First-principles data

At the RPBE//rev-vdW-DF2 level, the loss of one Cl atom from adsorbed MoOCl2 to the Mo(110) surface, leaving MoOCl* and Cl* shows a forward activation barrier from the adsorbed reactant of 0.00 eV.

According to RPBE//rev-vdW-DF2, the reaction AlH3(N(CH3)3)* → AlH2(N(CH3)3)* + H* on Al-terminated RuAl(100) precovered with 2.5 acac per nm² (1.61 nm² cell, acac: acetylacetonate) (remark: the reactant is unbound in this method, so this means little) has a forward activation barrier from the adsorbed reactant of 0.86 eV.

According to RPBE//rev-vdW-DF2, the loss of one H atom from adsorbed CH2C(CH)C(CH2)O to the Ru(10-11) surface, leaving CH2C(C)C(CH2)O* and H* has a forward activation barrier from the adsorbed reactant of 0.58 eV.

At the optB88-vdW//rev-vdW-DF2 level, the reaction CH3O* → CH3* + O* on Ni(111) (remark: the same calculation in rev-vdW-DF2 missed its lab check) shows a forward activation barrier from the adsorbed reactant of 1.31 eV.

According to r2SCAN+rVV10//rev-vdW-DF2, the reaction EtCpH* → (EtCp)* + H* on Co/Si-terminated CoSi2(110) (EtCpH: 1-ethylcyclopentadiene) (remark: the same calculation in rev-vdW-DF2 missed its lab check) has a forward activation barrier from the adsorbed reactant of 0.79 eV and an energy of the activated complex relative to the reactant in the gas phase of -1.14 eV.

At the optB88-vdW//rev-vdW-DF2 level, the reaction SiN(CH3)2* → N(CH3)2* + Si* on Si-terminated C54-TiSi2(111) (remark: the same calculation in rev-vdW-DF2 missed its lab check; the surface itself rearranges) shows a forward activation barrier from the adsorbed reactant of 0.38 eV.

According to optB88-vdW//rev-vdW-DF2, the formation of MoO2Cl2* and NH2* from MoO2(NH2)Cl2* on the Mo/N-terminated (001) facet of β-phase Mo2N (remark: the same calculation in rev-vdW-DF2 missed its lab check) has a forward activation barrier from the adsorbed reactant of 0.51 eV.

According to rev-vdW-DF2, breakdown of Al(CH3)3 already adsorbed on copper (111) into Al(CH3)2* and CH3* (remark: this method missed its lab check; only an estimate, as no saddle converged) has a forward activation barrier from the adsorbed reactant of 0.23 eV and an energy of the activated complex relative to the reactant in the gas phase of -0.55 eV.

According to optB88-vdW//rev-vdW-DF2, the elementary step TaNBr2* → TaBr2* + N* over the nitrogen-terminated (10-11) facet of ε-phase TaN (remark: the same calculation in rev-vdW-DF2 missed its lab check; the saddle has no imaginary mode on a rigid slab) has a forward activation barrier from the adsorbed reactant of 1.61 eV.

According to rev-vdW-DF2, the reaction cod* → cyclo[CCH2CH2CHCHCH2CH2CH]* + H* on Si-terminated IrSi(011) (axes b < a < c) (cod: 1,5-cyclooctadiene) (remark: this method missed its lab check) has a forward activation barrier from the adsorbed reactant of 0.99 eV and an energy of the activated complex relative to the reactant in the gas phase of -0.88 eV.

According to optB88-vdW//rev-vdW-DF2, SiBr2CH3* → SiBrCH3* + Br* on Si-terminated HfSi(210) (b < c < a) (remark: the same calculation in rev-vdW-DF2 missed its lab check) has a forward activation barrier from the adsorbed reactant of 0.06 eV.

At the r2SCAN+rVV10//rev-vdW-DF2 level, SiBrCl3* → SiCl3* + Br* on the Si-terminated NbSi2(10-12) surface (remark: the same calculation in rev-vdW-DF2 missed its lab check) shows a forward activation barrier from the adsorbed reactant of 0.43 eV and an energy of the activated complex relative to the reactant in the gas phase of -0.01 eV.

At the rev-vdW-DF2 level, the reaction CF3C(O)2CHC(CF3)O* → hfac* + O* on Rh(111) (hfac: hexafluoroacetylacetonate) (remark: this method missed its lab check) shows a forward activation barrier from the adsorbed reactant of 0.26 eV.

At the optB88-vdW//rev-vdW-DF2 level, the reaction O2* → 2 O* on Mo/Si-terminated tetragonal MoSi2(110) (remark: the same calculation in rev-vdW-DF2 missed its lab check; it probably has a faster way to split; the saddle is mainly another motion than the bond's breaking) shows a forward activation barrier from the adsorbed reactant of 0.12 eV and an energy of the activated complex relative to the reactant in the gas phase of -2.76 eV.

At the optB88-vdW//rev-vdW-DF2 level, the reaction SiH3CH3* → SiH2CH3* + H* on W(110) (remark: the same calculation in rev-vdW-DF2 missed its lab check; it probably has a faster way to split) shows a forward activation barrier from the adsorbed reactant of 0.02 eV and an energy of the activated complex relative to the reactant in the gas phase of -2.60 eV.

At the optB88-vdW//rev-vdW-DF2 level, the dissociation of adsorbed SiI3OH into adsorbed SiI3 and OH on the Si-terminated (112) surface of tetragonal WSi2 (remark: the same calculation in rev-vdW-DF2 missed its lab check; a lower path, on which other bonds change too, may exist; only an estimate, as no saddle converged; further bonds break past the saddle) shows a forward activation barrier from the adsorbed reactant of 0.31 eV and an energy of the activated complex relative to the reactant in the gas phase of -0.59 eV.

At the optB88-vdW//rev-vdW-DF2 level, the loss of one H atom from adsorbed H2O to the Ir(211) surface, leaving OH* and H* (remark: the same calculation in rev-vdW-DF2 missed its lab check) shows a forward activation barrier from the adsorbed reactant of 0.63 eV and an energy of the activated complex relative to the reactant in the gas phase of -0.07 eV.

At the RPBE//rev-vdW-DF2 level, the reaction AlH(Me-amd)* → Al(Me-amd)* + H* on Al/Co-terminated CoAl(110) (Me-amd: N,N'-dimethylacetamidinate) shows a forward activation barrier from the adsorbed reactant of 0.06 eV.

At the rev-vdW-DF2 level, the surface reaction SiI2OC(CH3)(CHC(CH3)(O))(ads) → acac(ads) + SiI2(ads) on NiSi2(111) with Si termination (acac: acetylacetonate) (remark: this method missed its lab check; a reactant or product has no intact minimum; further bonds break past the saddle) shows a forward activation barrier from the adsorbed reactant of 1.37 eV.

According to rev-vdW-DF2, the reaction CH3O* → CH3* + O* on Si-terminated ZrSi2(021) (axes c < a < b) (remark: this method missed its lab check) has a forward activation barrier from the adsorbed reactant of 1.55 eV.

At the RPBE//rev-vdW-DF2 level, CHOH* → COH* + H* on the Al-terminated Al3Ti(110) surface shows a forward activation barrier from the adsorbed reactant of 0.49 eV.

According to r2SCAN+rVV10//rev-vdW-DF2, the reaction Ti(HN(CH3)2)(N(CH3)2)2Cp(NH)* → Ti(N(CH3)2)2Cp(NH)* + HN(CH3)2* on N/Ti-terminated TiN(100) (remark: the same calculation in rev-vdW-DF2 missed its lab check; the barrier may be far too high, as the path may not begin at the reactant's lowest pose) has a forward activation barrier from the adsorbed reactant of 1.51 eV.

At the rev-vdW-DF2 level, Co–CH2CHCH2 bond cleavage in adsorbed Co(CH2CHCH2), giving Co* + CH2CHCH2*, on Co/Si-terminated CoSi(100) (remark: this method missed its lab check; DFT didn't follow the whole path) shows a forward activation barrier from the adsorbed reactant of 1.18 eV.

According to rev-vdW-DF2, dissociation of adsorbed CHCHCHCHC into adsorbed CHCCHCHC and an adsorbed H atom on Al-terminated γ-TiAl(110) (remark: this method missed its lab check; the surface itself rearranges) has a forward activation barrier from the adsorbed reactant of 1.41 eV.